First-principles data

compound	case	method	remark	separation between the hafnium atom and each of its 3 nearest carbon atoms [Å]	Hf–C bond-stretching force constant (3 nearest C neighbours) [eV/Å²]	4th shortest Hf–C interatomic distance [Å]	k_stretch(Hf–C) for the 4th nearest C [eV/Å²]
4H-SiC	Hf substitutional on Si (Hf(Si)), 4H, Si(k) site, neutral charge state	HSE06 hybrid DFT	from a small supercell, whose images affect the defect strongly	2.07	16.2	2.11	13.9